V$_{3}$S$_{5}$Se [Cm, monoclinic] / rVV10 / wavenumber of the lowest-lying optical phonon at the Brillouin zone centre (negative if imaginary): 84.18 cm⁻¹
BaGa$_{2}$Ge$_{2}$ [I4/mmm, tetragonal] / PET-OMat-S (machine-learned potential) / wavenumber of the lowest-lying optical phonon at the Brillouin zone centre (negative if imaginary): 69.04 cm⁻¹
L12 Ni$_{3}$Al / LDA / wavenumber of the lowest-lying optical phonon at the Brillouin zone centre (negative if imaginary): 219.2 cm⁻¹
ZnTe [F-43m], +4.5% shear strain between [001] and [110] / PBEsol / wavenumber of the lowest-lying optical phonon at the Brillouin zone centre (negative if imaginary): 177.0 cm⁻¹
Ba2LaTaO6 [R-3] / HSE06 (remark: doubtful: the cell's symmetry or starting geometry may have kept it from a lower structure) / wavenumber of the lowest-lying optical phonon at the Brillouin zone centre (negative if imaginary): 31.08 cm⁻¹
KLi$_{2}$P [Pmmn, orthorhombic] / PBEsol / wavenumber of the lowest-lying optical phonon at the Brillouin zone centre (negative if imaginary): 80.18 cm⁻¹
MgGaAlSe$_{2}$Te$_{2}$ [C2, monoclinic] / PET-MAD-S 1.6 (machine-learned potential) / wavenumber of the lowest-lying optical phonon at the Brillouin zone centre (negative if imaginary): 60.51 cm⁻¹
hexagonal BaBr$_{2}$, under uniaxial strain of -1.5% in the [1-100] direction / PBEsol / wavenumber of the lowest-lying optical phonon at the Brillouin zone centre (negative if imaginary): 39.15 cm⁻¹ / one-third of the trace of the high-frequency dielectric tensor: 3.905 / mean long-wavelength refractive index: 1.976; vs observed: unstrained BaBr2 (orthorhombic, Pnma): refractive index = 1.75 (at 589 nm)
Sn$_{7}$STe$_{6}$ [R-3m, rhombohedral] / MACE-MPA-0 (machine-learned potential) / wavenumber of the lowest-lying optical phonon at the Brillouin zone centre (negative if imaginary): -40.42 cm⁻¹
Pb$_{3}$Sn$_{3}$S$_{4}$Se$_{2}$ [P3m1, trigonal], under uniaxial strain of +2% in the [0001] direction / r2SCAN / wavenumber of the lowest-lying optical phonon at the Brillouin zone centre (negative if imaginary): 23.00 cm⁻¹
In4SbAsBi2 [I-4] / PBEsol / wavenumber of the lowest-lying optical phonon at the Brillouin zone centre (negative if imaginary): 27.03 cm⁻¹
Hg$_{2}$Al [P2$_{1}$/m, monoclinic], keeping the Ag$_{2}$Al lattice / PET-OMAD-S (machine-learned potential) / wavenumber of the lowest-lying optical phonon at the Brillouin zone centre (negative if imaginary): 43.83 cm⁻¹
InAl$_{3}$SbAs$_{3}$ [P3m1, trigonal], +3% (10-10) biaxial strain, out-of-plane dimension fixed / PET-OMat-S (machine-learned potential) / wavenumber of the lowest-lying optical phonon at the Brillouin zone centre (negative if imaginary): 42.77 cm⁻¹
Al$_{5}$As$_{4}$Sb [I-4, tetragonal], under uniaxial strain of +0.8% in the [001] direction / r2SCAN / wavenumber of the lowest-lying optical phonon at the Brillouin zone centre (negative if imaginary): 106.1 cm⁻¹ / κ$_{l}$,avg (300 K): 49.51 W/(m·K) / in-plane (⊥ c) lattice thermal conductivity at 300 K: 49.52 W/(m·K) / lattice thermal conductivity κ$_{L}$ along c at 300 K: 49.49 W/(m·K) / orientation-averaged phonon thermal conductivity at 300 K for isotopically pure material: 50.22 W/(m·K)
Ca$_{2}$CuO$_{3}$ [Immm, orthorhombic], (100) plane strained biaxially by -2% / CHGNet 0.3.0 (machine-learned potential) / wavenumber of the lowest-lying optical phonon at the Brillouin zone centre (negative if imaginary): 103.8 cm⁻¹
Ru$_{3}$IrNi$_{2}$ [P3m1, trigonal] / PBEsol / wavenumber of the lowest-lying optical phonon at the Brillouin zone centre (negative if imaginary): 77.36 cm⁻¹
CoPb$_{2}$I$_{6}$ [C2/m, monoclinic] / r2SCAN+rVV10 / wavenumber of the lowest-lying optical phonon at the Brillouin zone centre (negative if imaginary): 13.03 cm⁻¹
ZnSnBr$_{6}$ [R-3, rhombohedral] / r2SCAN / wavenumber of the lowest-lying optical phonon at the Brillouin zone centre (negative if imaginary): 35.28 cm⁻¹
Ga6N2P3As [P3m1] / MACE-MPA-0 (machine-learned potential) / wavenumber of the lowest-lying optical phonon at the Brillouin zone centre (negative if imaginary): 40.43 cm⁻¹
Sc4Au3Al [R-3m], at 3 GPa / HSE06 / wavenumber of the lowest-lying optical phonon at the Brillouin zone centre (negative if imaginary): 33.76 cm⁻¹
CrB-type ZrSi / PBEsol / wavenumber of the lowest-lying optical phonon at the Brillouin zone centre (negative if imaginary): 162.9 cm⁻¹
Sr$_{2}$NiCuP$_{2}$ [P-6m2, hexagonal] / SevenNet-l3i5 (machine-learned potential) / wavenumber of the lowest-lying optical phonon at the Brillouin zone centre (negative if imaginary): 79.65 cm⁻¹
Na$_{4}$Be$_{4}$AsP$_{3}$ [I4mm, tetragonal], under an applied pressure of 6 GPa / r2SCAN+D4 / wavenumber of the lowest-lying optical phonon at the Brillouin zone centre (negative if imaginary): 150.9 cm⁻¹ / one-third of the trace of the high-frequency dielectric tensor: 6.815 / mean long-wavelength refractive index: 2.611
scheelite-type LuVO4 [I41/a] / r2SCAN / wavenumber of the lowest-lying optical phonon at the Brillouin zone centre (negative if imaginary): 113.8 cm⁻¹ / one-third of the trace of the high-frequency dielectric tensor: 4.843 / mean long-wavelength refractive index: 2.201 / birefringence n$_{∥}$ − n$_{⊥}$ relative to the optic axis: -0.115